Computed values

- InAl4NAs4 (Imm2): MACE-MPA-0 (machine-learned potential) (remark: without LO-TO splitting) highest zone-center phonon 421 cm⁻¹
- InAlAsSb (P2221): DFT-PBEsol (remark: without LO-TO splitting) highest zone-center phonon 324 cm⁻¹
- CsAuCdTe2 (Cmme): MACE-MPA-0 (machine-learned potential) (remark: without LO-TO splitting) highest zone-center phonon 190 cm⁻¹
- ScAgGa (P-6m2), +1.5% uniaxial strain along [1-100]: DFT-HSE06 (remark: without LO-TO splitting) highest zone-center phonon 210 cm⁻¹
- Ga2AlB2P5 (R3m): PET-OMat-S (machine-learned potential) (remark: without LO-TO splitting) highest zone-center phonon 747 cm⁻¹
- PdSi (Pm-3m): DFT-r2SCAN (remark: without LO-TO splitting) highest zone-center phonon 146 cm⁻¹
- epsilon-Cu3Sn (Pmmn): DFT-PBEsol (remark: without LO-TO splitting) highest zone-center phonon 224 cm⁻¹
- LiGaSSe (I212121), -1% biaxial strain in the (010) plane: SevenNet-0 (machine-learned potential) (remark: without LO-TO splitting) highest zone-center phonon 302 cm⁻¹
- YBiV2O8 (yttrium bismuth vanadium oxide) (I-4m2): DFT-r2SCAN (remark: without LO-TO splitting) highest zone-center phonon 893 cm⁻¹
- nickel phosphorus triselenide (C2/m), +3.6% biaxial strain in the (001) plane: r²SCAN+rVV10 (remark: not the ground state; without LO-TO splitting) highest zone-center phonon 507 cm⁻¹
- KSnSb (potassium tin antimonide) (R3m): DFT-PBEsol (remark: without LO-TO splitting) highest zone-center phonon 175 cm⁻¹
- CdLu2SiO6 (R-3): DFT-r2SCAN (remark: without LO-TO splitting) highest zone-center phonon 741 cm⁻¹
- Ag2TeI4 (I4/m), -1.6% biaxial strain in the (100) plane: DFT-HSE06 (remark: without LO-TO splitting) highest zone-center phonon 133 cm⁻¹
- intermetallic Mg2CdSc6In3 (C2/m), +1.2% biaxial strain in the (100) plane: DFT-PBEsol (remark: without LO-TO splitting) highest zone-center phonon 286 cm⁻¹
- beryllium peroxide (Pa-3): DFT-PBEsol (remark: without LO-TO splitting) highest zone-center phonon 941 cm⁻¹
- ZnAl2GeN4 (I-42m): DFT-HSE06 (remark: without LO-TO splitting) highest zone-center phonon 761 cm⁻¹